Formula; Symmetry; System; Theory; Remark; Result
TiSeS; F-43m; (100) surface; r2SCAN+rVV10; -; work function φ 5.83 eV
KNaNb2O4F4; Pnma; -; r2SCANh; -; theoretical energy gap 3.97 eV
gallium vanadate (GaVO4); Cmcm, #63; -; DFT (r2SCAN); -; average volume per atom 11.4 Å^3/atom
bismuth arsenate (BiAsO4); I41/a, #88; temperature: 900, bands: hse06, carriers: electrons, doping: 19; r2SCAN's bands fitted to HSE06's (with spin-orbit coupling); -; Eg of the adopted band structure in HSE06 with spin-orbit interaction 3.84 eV
Tl4O3; P21/m, #11; -; DFT (r2SCAN); -; enthalpy of formation -0.73 eV atom⁻¹
MgCr2O4; Cmcm; -; r2SCAN+U; the crystal is unstable; energy released on reaction with ice 0.23 eV per molecule
calcium tetraboride (CaB4); Pnma, #62; -; DFT (r2SCAN); -; theoretical energy gap 0.00 eV
SnGeSi2; Pna21; (001) surface; DFT (r2SCAN); -; surface formation energy 1.16 J/m^2
Mg2Y2NaAsS4; C2/m, #12; carriers: holes; HSE06 with spin-orbit coupling where it matters, averaged at 300 K, over all directions; -; average hole effective mass (HSE06) 0.48 m₀
AlH2SI3; P21, #4; gap: G0W0; the Bethe-Salpeter equation (on r2SCAN's bands, from G0W0's gap); -; theoretical excitation energy of the lowest bright exciton (using the G0W0 quasiparticle gap) 5.04 eV
Nb2Cs3SbO6F6; P2/c, #13; (010) surface plane; DFT (r2SCAN); -; VBM depth below vacuum 4.14 eV
chromium niobate (CrNbO4); Pbcn, #60; -; r2SCAN+U; -; net magnetic moment μ 0.00 μB per atom
In2SrAsP; Pnma, #62; -; hybrid DFT (HSE06); -; theoretical smallest direct band-gap energy Eg,dir 0.64 eV
Zn3BaO4; Cmc21, #36; -; DFT (r2SCAN); -; bulk modulus 107 GPa
Os4MgSc5; P4/m, #83; -; r2SCAN, with independent particles; -; "k_film(365 nm) 2.72; index of refraction of the film at 365 nm 3.37"
AlMoP; P4/nmm, #129; -; DFT (r2SCAN); -; "calculated density 6.09 g/cm^3; E_hull (compound itself excluded from the hull) 94 meV per atom; E_coh 4.71 eV atom⁻¹; DOS(EF) 0.06 per eV per atom"